First-principles data

crystal  system  functional  remark  transition level above valence band of 4H-SiC (+1/0) [eV]  transition level above valence band of 4H-SiC (0/-1) [eV]
near-interface V_O–N complex for SiO$_2$ on polar-face 4H-SiC  0.7 Å from interface 2 on the amorphous SiO$_2$ side, C-face (000-1) 4H-SiC/SiO$_2$ interface  DFT-r2SCAN  one site in one model; the same calculation in HSE06 missed its lab check  0.37  1.67